{"compound": "monoclinic diarsenic tritelluride", "system": "Pt interstitial", "method": "r2SCAN+rVV10", "Bader charge of the Pt atom in charge state +4 [e]": -0.34, "Bader charge of the Pt atom in charge state +3 [e]": -0.31, "Bader charge of the Pt atom in charge state +2 [e]": -0.34, "Bader charge of the Pt atom in charge state 0 [e]": -0.47}